GaNiV in I4mm, tetragonal was studied in r2SCAN, where its Ga 4p electron count per atom (filled states) equals 2.5 and its centre of gravity of the occupied Ga 4p states with respect to the Fermi energy equals -4.24 eV. C17H13BrN4O2S in P-1, triclinic was studied in r2SCAN+rVV10, where its N 2p electron count per atom (filled states) equals 3.6, its centroid of the occupied N 2p PDOS (E_VBM = 0) equals -5.12 eV, its S 3p electron count per atom (filled states) equals 3.8, its centroid of the occupied S 3p PDOS (E_VBM = 0) equals -3.84 eV, its Br 4p electron count per atom (filled states) equals 5.0 and its centroid of the occupied Br 4p PDOS (E_VBM = 0) equals -2.69 eV. BiSe4Tl2Y in P2/m, monoclinic was studied in r2SCAN+rVV10, where its Tl 6s electron count per atom (filled states) equals 1.9, its centroid of the occupied Tl 6s PDOS (E_VBM = 0) equals -4.86 eV, its Tl 6p electron count per atom (filled states) equals 1.0, its Y 4d electron count per atom (filled states) equals 1.7, its Bi 6s electron count per atom (filled states) equals 2.0 and its centroid of the occupied Bi 6s PDOS (E_VBM = 0) equals -10.60 eV. Cs2Ag2PuTe4 in C2/m was studied in r2SCAN+rVV10, where its Cs 5p electron count per atom (filled states) equals 6.0, its centroid of the occupied Cs 5p PDOS (E_VBM = 0) equals -8.74 eV, its Ag 4d electron count per atom (filled states) equals 9.9, its centroid of the occupied Ag 4d PDOS (E_VBM = 0) equals -3.93 eV, its Pu 6d electron count per atom (filled states) equals 2.4 and its Pu 5f electron count per atom (filled states) equals 5.2. C6H6O6U in Pnnm, orthorhombic was studied in r2SCAN+rVV10, where its C 2p electron count per atom (filled states) equals 2.6, its centroid of the occupied C 2p PDOS (E_VBM = 0) equals -3.78 eV, its O 2p electron count per atom (filled states) equals 4.5 and its centroid of the occupied O 2p PDOS (E_VBM = 0) equals -2.60 eV. ordered Ba0.5Sr0.5CuGe in P-3m1, trigonal was studied in r2SCAN, where its Ba 5p electron count per atom (filled states) equals 6.0, its centre of gravity of the occupied Ba 5p states with respect to the Fermi energy equals -13.38 eV, its Cu 3d electron count per atom (filled states) equals 9.7, its centre of gravity of the occupied Cu 3d states with respect to the Fermi energy equals -2.84 eV, its Ge 4s electron count per atom (filled states) equals 1.7 and its centre of gravity of the occupied Ge 4s states with respect to the Fermi energy equals -8.02 eV. Within r2SCAN, GeNi2Sc in P6_3/mmc, hexagonal is found to have a Sc 3d electron count per atom (filled states) of 1.9, a centre of gravity of the occupied Sc 3d states with respect to the Fermi energy of -2.17 eV, a Ni 3d electron count per atom (filled states) of 8.9, a centre of gravity of the occupied Ni 3d states with respect to the Fermi energy of -2.01 eV, a Ge 4s electron count per atom (filled states) of 1.4 and a centre of gravity of the occupied Ge 4s states with respect to the Fermi energy of -9.50 eV. Y2Pt5Cu2Zn in P4/mbm was studied in r2SCAN, where its Zn 3d electron count per atom (filled states) equals 10 and its centre of gravity of the occupied Zn 3d states with respect to the Fermi energy equals -7.11 eV. Within r2SCAN, Si2YZn2 in I4/mmm, tetragonal is found to have an Y 4d electron count per atom (filled states) of 2.4, a centre of gravity of the occupied Y 4d states with respect to the Fermi energy of -3.06 eV, a Zn 3d electron count per atom (filled states) of 9.9, a centre of gravity of the occupied Zn 3d states with respect to the Fermi energy of -8.30 eV, a Si 3p electron count per atom (filled states) of 3.5 and a centre of gravity of the occupied Si 3p states with respect to the Fermi energy of -4.11 eV. PrGaO3 in Pnma was studied in r2SCAN, where its Pr 5d electron count per atom (filled states) equals 1.2, its centroid of the occupied Pr 5d PDOS (E_VBM = 0) equals -2.21 eV, its Ga 4s electron count per atom (filled states) equals 0.5, its centroid of the occupied Ga 4s PDOS (E_VBM = 0) equals -5.74 eV, its Ga 4p electron count per atom (filled states) equals 0.7 and its centroid of the occupied Ga 4p PDOS (E_VBM = 0) equals -3.37 eV. Al3La6S14 in P3, trigonal was studied in r2SCAN, where its La 5d electron count per atom (filled states) equals 1.7, its La 4f electron count per atom (filled states) equals 0.2, its centre of gravity of the occupied La 4f states with respect to the Fermi energy equals -1.22 eV, its Al 3p electron count per atom (filled states) equals 1.7, its S 3p electron count per atom (filled states) equals 4.7 and its centre of gravity of the occupied S 3p states with respect to the Fermi energy equals -1.71 eV. Pb3Se8U2 in C2/m, monoclinic was studied in r2SCAN+rVV10, where its Pb 6s electron count per atom (filled states) equals 1.9, its centroid of the occupied Pb 6s PDOS (E_VBM = 0) equals -6.96 eV, its Pb 6p electron count per atom (filled states) equals 1.6, its U 6d electron count per atom (filled states) equals 2.6, its U 5f electron count per atom (filled states) equals 2.8 and its centroid of the occupied U 5f PDOS (E_VBM = 0) equals -0.91 eV.